Computed values

calcium beryllium germanide CaBe2Ge2 (space group I4/mmm, #139) by r²SCAN+rVV10 => D_calc 4.26 g/cm³, energy above the convex hull of competing phases 34 meV atom⁻¹, crystal binding energy relative to isolated atoms 3.93 eV atom⁻¹, Fermi-level density of states 0.20 per eV per atom [experimental value: CaBe2Ge2 (CaBe2Ge2 type, P4/nmm): density = 4.21 g/cm³ (X-ray diffraction)]
potassium strontium antimonide KSrSb (space group Pnma, #62) by r2SCAN meta-GGA => D_calc 3.43 g/cm³, energy above the convex hull of competing phases -45 meV atom⁻¹, crystal binding energy relative to isolated atoms 2.72 eV atom⁻¹
rhenium tin arsenide Re3SnAs6 (space group I4/mmm, #139) by r²SCAN+rVV10 => D_calc 10.85 g/cm³, energy above the convex hull of competing phases 9 meV atom⁻¹, crystal binding energy relative to isolated atoms 4.68 eV atom⁻¹
palladium telluride PdTe5 (space group P-3m1, #164) by r2SCAN meta-GGA => D_calc 7.19 g/cm³, energy above the convex hull of competing phases 67 meV atom⁻¹, crystal binding energy relative to isolated atoms 2.68 eV atom⁻¹, Fermi-level density of states 0.39 per eV per atom